compound, symmetry, theory, offset of the lowest direct gap above the band gap calculated with DD-RSH-CAM [eV]
Mg2SnGeN4, Pmn21, DD-RSH-CAM with spin-orbit coupling, 0.00
chalcopyrite AlCuTe2, -, DD-RSH-CAM with spin-orbit coupling, 0.05
LaMg2NbN4 (lanthanum magnesium niobium nitride), P3_121, DD-RSH-CAM with spin-orbit coupling, 0.21
Ga6TeSe4S4, Pmmn, DD-RSH-CAM with spin-orbit coupling, 0.15
Cs2TeO3, P-3, DD-RSH-CAM with spin-orbit coupling, 0.13
BeZrN2 (beryllium zirconium nitride), P3m1, DD-RSH-CAM with spin-orbit coupling, 0.68
AgBe3AlTe5 (silver beryllium aluminum telluride), P1, DD-RSH-CAM with spin-orbit coupling, 0.59
ThOSe, P4/nmm, DD-RSH-CAM with spin-orbit coupling, 0.00